compound, symmetry, system, functional, remark, result
SiHCl3 adsorbed on the Si-terminated (111) face of C54-type TiSi2 after preadsorption of 5.9 I atoms per nm², -, 1.36 nm² cell, RPBE//rev-vdW-DF2, the same calculation in rev-vdW-DF2 missed its lab check on clean surfaces; a pose with a barely broken bond is lower; an adsorbed state may be short-lived; the layer has a lower arrangement that the search missed, change in E_ads with respect to the pristine surface (positive = less strongly bound) 0.20 eV
"aqueous-phase rupture of the Si–O linkage in Si(OSiH3)(OH)F-OSiH3, a cluster mimicking SiO2, by HF2⁻ in the presence of NH4⁺", -, "3 further explicit waters, etchant at 1 mol/L, its parts already together, associative path", ωB97M-V/C-PCM//B3LYP-D4, "this method missed its lab check; in ωB97M-V/SMD it lies below a neighboring minimum, so is no barrier from that side", Gibbs free energy change at 25 °C from the separated reactants to transition state 1 (Si-F bond-forming step) 41.0 kJ/mol
amorphous indium gallium zinc oxide with an atomic ratio of In:Ga:Zn = 1:1:4, -, nearest metal to an H on metal at an O vacancy holding one H (charge -1; with two electrons trapped on metals), HSE06 ΔSCF on r2SCAN geometries, "not checked against measurements; a learned potential made the glass; without the cell's charged background, about 0.2 eV higher per unit of positive charge; most sites may ionize in a larger cell; some sites include a lasting rearrangement of the glass; most sites are probably less stable than at charge +1", "average Ga 2p binding energy shift for 5 sites occupied by Ga, with respect to the Ga average in the defect-free film 0.03 eV; lowest Ga 2p binding energy shift among 5 Ga sites with respect to the Ga average in the defect-free film -0.32 eV; maximum ΔEB(Ga 2p) over 5 Ga-occupied sites, referenced to the mean for Ga in the defect-free film 0.24 eV; average Zn 2p binding energy shift for 16 sites occupied by Zn, with respect to the Zn average in the defect-free film 0.15 eV; lowest Zn 2p binding energy shift among 16 Zn sites with respect to the Zn average in the defect-free film -0.57 eV; maximum ΔEB(Zn 2p) over 16 Zn-occupied sites, referenced to the mean for Zn in the defect-free film 0.60 eV"
Si vacancy near the interface of an Al2O3 layer on 4H-SiC(0001), -, "3.3 Å into the 4H-SiC from interface 1, the Si face, (0001), of 4H-SiC against Al2O3, at a site bonded to 4 C", HSE06, one site in one model; the defect moves or rebonds away from this site, net spin magnetic moment in charge state +2 0.00 μ_B; R_min(C-C) across the vacancy (charge +2) 1.50 Å
interstitial C near the a-Al2O3/a-InGaZn4O7 interface, -, "1.8 Å into the amorphous InGaZn4O7 from interface 1, bonded to 3 O at charge +4, bonded to 1 O + 2 Zn at charge 0", HSE06, one site in one model; the glass itself may hold the carrier; not converged with the cell's size; its depth differs with its charge; this method missed its lab check, "Fermi level above the amorphous InGaZn4O7 VBM at which charge states +4 and +2 have equal formation energy 2.46 eV; Ec − E(+4/+2), amorphous InGaZn4O7 0.02 eV; Fermi level above the amorphous Al2O3 VBM at which charge states +4 and +2 have equal formation energy 2.26 eV; Ec − E(+4/+2), amorphous Al2O3 3.18 eV"
adlayer of atomic Al on Al-terminated D023-ZrAl3(110), -, 1.47 nm² cell, optB88-vdW//rev-vdW-DF2, not checked against measurements, "average formation energy per adsorbate at a coverage of 0.7 nm⁻², relative to bulk Al 0.00 eV; average formation energy per adsorbate at a coverage of 2.0 nm⁻², relative to bulk Al -0.01 eV; average formation energy per adsorbate at a coverage of 16.3 nm⁻², relative to bulk Al -0.02 eV"
interstitial H in amorphous Ga-Zn-O with an Ga/Zn atomic ratio of 1/2, -, mean over samples, r2SCAN + transition-state theory, "a learned potential made the glass; the activation energy is too high, to judge by measurements", "log D (base 10, D in cm²/s) at 100 °C with EF pinned at the CBM and trapping in the -1 charge state -18.2"
(10-10) face of beta-Si3N4 bearing 4.5 NH2 and 4.5 NH species per square nanometre, -, "Si atom (bonded to 2 H and 2 Cl, and to 2 N of the surface) of intact adsorbed SiH2Cl2, coverage 0.76 per nm²", HSE06 ΔSCF on r2SCAN+rVV10 geometries, not checked against measurements, Si 2p3/2 core-electron binding energy shift (ΔCEBE) from Si attached to 2 H and 2 Cl in an isolated SiH2Cl2 molecule -3.40 eV
H interstitial close to the Ge(001)/Al2O3 interface, -, "0.9 Å into the amorphous Al2O3 from interface 1, the upper (001) face of Ge against Al2O3, bonded to 1 O at charge +1, bonded to 1 O at charge -1, Fermi level at the VBM of Ge, against H2 molecules", HSE06, "one site in one model; includes a wider rearrangement of the stack; the H stays a proton, with its electrons on the stack's own atoms; not checked against measurements", formation energy (q = 0) -0.18 eV; formation energy (q = -1) -0.26 eV
cubic BN (F-43m) with Zn on 6.25% of the B sites (5.3×10²¹ cm⁻³), -, "periodic array of neutral dopants, at the undoped r2SCAN lattice, no spin-orbit coupling", HSE06 on r2SCAN geometries, not checked against measurements; its carriers are neither clearly free nor bound; the valence band edge is ill-defined, doping-induced shift of the lowest VBM-derived level -1.023 eV; spectral weight in the lowest-energy level arising from valence band edge splitting 29 %; dopant-induced energy shift of the second-lowest-lying state split from the valence-band edge 0.671 eV; share of the valence-band-edge spectral weight in the second-lowest split level 62 %
HBr-mediated In–P bond scission in the InP model cluster In(OH)2(H2O)-PH2 in water, -, "3 further explicit waters, etchant at 1 mol/L, its parts already together, a path on which the metal first binds the new group", PBE0-D3(BJ)/SMD//B3LYP-D4, "this method missed its lab check; the metal has fewer neighbors than in many solids, so may react far more easily than its film; the metal may hold too few waters; ωB97M-V's barriers on metals are below measured ones", "free energy of activation ΔG_act (25 °C, max. rise from reactants or any prior minimum) 76.6 kJ/mol; log10 k (Eyring, per bond, k in s⁻¹, 25 °C, 1 M preassociated etchant) -0.6"
wurtzite AlN, P63mc, "Hf_Al, charge -1, spin 1, about Cs symmetry, nucleus: Al with 4 N at 1.87 to 1.91 Å, 5.35 Å from the atom with the most spin, mean of 2 alike", HSE06, the ground state is unsure, quadrupole coupling constant CQ(²⁷Al) 2.68 MHz; EFG asymmetry parameter η 0.78; ∫(ρ↑ − ρ↓) dV over the atom's Voronoi cell 0.007 electrons; atomic s spin population ρs (PAW sphere) 0.003 electrons; p-orbital spin population in the atom's PAW sphere 0.002 electrons; d-projected spin magnetization within the atom's PAW sphere 0.001 electrons
luzonite Ga0.75Al0.25As, -, "B_i, an ordered alloy", DD-RSH-CAM, a lower state may be missing; a charge may not be stable; the guest may have taken a host atom's site; a further charge may be stable; this method missed its lab check, q_max (stable charge states) 3 e
MoC, P-6m2, "Ag dissolved, rich limits set by the pure elements or spontaneous vacancies, ignoring other compounds", optB86b-vdW on r2SCAN geometries, the same calculation in r2SCAN missed its lab check; this route is in doubt, "Mo-rich equilibrium activation enthalpy of diffusion via V_C, with its most stable site as the zero of energy 6.89 eV; equilibrium activation energy for diffusion by the C vacancy mechanism, relative to its most stable site (C-rich limit) 8.24 eV"
adsorbate-free GaAs(110), -, "reaction Zn(C2H5)2(g) → ZnC2H5* + C2H5* (dissociative adsorption; ZnC2H5 goes to the As atom and C2H5 to the Ga atom) at two top atoms that face each other across a trough (bare Ga and bare As), 1.35 nm² cell", r2SCAN+rVV10, -, q_Bader of the reacting Ga atom at the TS 0.82 e; q_Bader of the reacting As atom at the TS -0.75 e; q_Bader of the reacting Zn atom at the TS 0.80 e; q_Bader of the reacting C atom at the TS -0.51 e
Ga2O3 (amorphous), -, "Ga atom (bonded to 5 O; 3.47 Å from the defect) at interstitial H (charge -1; as a hydroxyl; nearest metals Ga at 2.5 Å, Ga at 2.5 Å, Ga at 2.7 Å, Ga at 2.9 Å and Ga at 3.1 Å)", HSE06 on r2SCAN geometries, such values missed their lab check; a learned potential made the glass; metals trap two of the electrons, C_Q (e²qQ/h) of ⁷¹Ga 27.9 MHz
"hydroxylated α-Al2O3(0001), with 15.3 bridging OH per nm²", -, "band of the C-H stretch of CH bonded to two C (5 modes per cell) at the reacting site after the step O-H* + SiPh(OMe)3 → O-SiPh(OMe)2* + MeOH, 1.4 nm² cell", r2SCAN+rVV10, such values missed their lab check in r2SCAN+rVV10; the product may have lower forms, harmonic wave number of the lowest-energy mode in the band 3135 cm-1; highest harmonic normal-mode frequency within the band 3170 cm-1
"La/V co-substituted Pca2₁ ZrO2 (La on 3.12% of cation sites, V on 3.12% of cation sites)", -, "stress-free, one quasi-random Zr30LaVO64 cell, uniform polarization reversal with oxygen crossing the cation planes, through Pbcm", r2SCAN+rVV10, this method missed its lab check; real films switch at far lower fields, "ideal coercive field from the steepest point of the switching energy profile, forward 12.1 MV/cm; backward intrinsic coercive field (maximum-slope estimate from the switching path) 10.9 MV/cm"
wurtzite GaN, -, "Ca_Ga-B_Ga, net spin 1 μB at charge 0 and 0 μB at charge -1", r2SCAN, such values missed their lab check, "effective phonon energy at charge 0, 0/-1 configuration coordinate 31 meV; ΔE_rel at q = -1, initial geometry q = 0 0.66 eV; Huang–Rhys factor S for relaxation in charge state -1 from the geometry of charge state 0 18; effective phonon energy at charge -1, 0/-1 configuration coordinate 32 meV; emission linewidth at 0 K for electron capture by the 0 charge state 0.41 eV"
near-interface Ga dangling bond with three N back-bonds at SiO2 on both polar faces of Al0.25Ga0.75N, -, "0.6 Å into the Al0.25Ga0.75N from interface 1, the metal face, (0001), of Al0.25Ga0.75N against SiO2, total charge 0, reaction: Ga-H + HF → Ga-F + H2", r2SCAN, one path at one site in one model; may include a change elsewhere in the stack; not checked against measurements, "ΔE of reaction, isolated reactants to isolated products -0.79 eV"
bare rutile TiO2(110), -, "reaction H2 → H* + H* (dissociative adsorption), 1.15 nm² cell", transition-state theory on RPBE//r2SCAN+rVV10, r2SCAN+rVV10 missed its lab check on barriers; sensitive to the slab's thickness, "log10(rate/s⁻¹) per free site from the gas at 1 Torr, 100 °C -11.3; log10(rate/s⁻¹) per free site from the gas at 1 Torr, 200 °C -8.2; log10(rate/s⁻¹) per free site from the gas at 1 Torr, 300 °C -6.2; log10(rate/s⁻¹) per free site from the gas at 1 Torr, 400 °C -4.8"
initially clean amorphous InGaZnO4 after adsorption of 6.0 HCl/nm², -, 1.16 nm² cell, r2SCAN+rVV10, "a rebuilt layer, which a real surface needn't reach; one patch of a glass that a learned potential made", mean Bader charge of added Cl bonded to 1 Ga -0.60 e; average Cl–Ga distance for added Cl with 1 bonded Ga neighbours 2.164 Å
"Ge(110) with a full layer of H, one on each top Ge atom", -, "etch step (*Ge)(*GeH)GeCl2 + Cl(g) → (*GeH)GeCl3 + *Ge• (Cl• breaking the Ge-Ge back bond; once the site has reacted with 1 HCl), 1.36 nm² cell", r2SCAN+rVV10, without the halogen atom's spin-orbit coupling, change in zero-point energy from the separated reactants to the product 0.03 eV
gallium occupying an arsenic lattice site near the interface of Al2O3 on As-terminated GaAs(001), -, "6.5 Å into the GaAs from interface 2, the lower As-terminated (001) face of GaAs against Al2O3, at a site bonded to 4 Ga", r2SCAN, one site in one model; one charge is only metastable; not converged with the cell's size; the same calculation in HSE06 missed its lab check, "Et − Ev (+1/0), GaAs -0.59 eV"